Lu6In2O (space group Fm-3m) / PBEsol / N(E) within ~0.2 eV of EF 0.847 states/eV per atom
Nb5B6 (space group Cmmm), ε_biax = -1% in the (001) plane / r2SCAN / a 3.123 angstrom / cell length b 22.56 angstrom / c lattice constant 3.326 angstrom / calculated density 7.503 g/cm3 / average nearest-neighbour interatomic distance 2.087 angstrom / distance from niobium to the closest atom in its first coordination shell 2.365 angstrom
HfPd6Ge6 (space group P6/mmm) / PBEsol / cell volume per atom 15.9 Å³ per atom
Hg4Cd2SeTe5 (space group Cm), with the lattice vectors of Hg4Zn2SeTe5 / HSE06 / calculated energy band gap 0.52 eV
C6H10Cl4N4Pt (space group P-1) / RS-DDH / calculated Eg^dir 5.498 eV
Ba4WSnO8 (space group P4/mmm) / mBEEF / N(E) within ~0.4 eV of EF 0.210 states/eV per atom
SnCdS2 (space group P-3m1), with the lattice vectors of SnHgS2 / PET-OMat-S (machine-learned potential) (remark: doubtful: it relaxed to a cell whose proportions differ from the given one's by over 8%) / C44 0.66 GPa / Voigt-Reuss-Hill Poisson ratio ν_VRH 0.271
GaBN2 (space group P-6m2) / LDA (remark: doubtful: it relaxed to a cell whose proportions differ from the given one's by over 8%) / average electron effective mass 0.48 m_e
ordered InAs0.2Sb0.8 (space group Cmmm) / MS-PBEl (remark: doubtful: it includes the strain energy of another functional's geometry) / formation energy per atom 0.10 eV per atom
Sn4Ge2Se3Te3 (space group P2/m) / PBEsol / cell volume per atom 26.9 Å³ per atom
PdAu4Ag3 (space group I4/mmm), under biaxial strain of +2.4% in the (001) plane, other dimensions fixed / optB88-vdW / N(E) within ~0.2 eV of EF 0.311 states/eV per atom
Ca2MgAsN (space group P4/mmm) / SOGGA / bulk modulus B 73 GPa